First-principles data

tetragonal CaMg₄Zn₂ in No. 136; DFT (r2SCAN); width of the hyperbolic frequency range: 0.00 eV; average interband contribution to Im(ε) in the 800–2500 nm range: 59
orthorhombic Ta₄W₃Rh in No. 47; DFT (r2SCAN); width of the hyperbolic frequency range: 0.00 eV; average interband contribution to Im(ε) in the 800–2500 nm range: 51
Ba4Pt2Cl in R-3m; r²SCAN+rVV10; width of the hyperbolic frequency range: 0.14 eV; average interband contribution to Im(ε) in the 800–2500 nm range: 16
monoclinic Ni₃Sb₂Te₂ in No. 12; DFT (r2SCAN); width of the hyperbolic frequency range: 0.00 eV; average interband contribution to Im(ε) in the 800–2500 nm range: 49